DFT results

1. Sr2Mg2P3 [C2/m]: r2SCAN+SOC valence spin splitting 0.00 meV, valence spin splitting coefficient α 0.00 eV Å, conduction spin splitting 0.00 meV, conduction spin splitting coefficient α 0.00 eV Å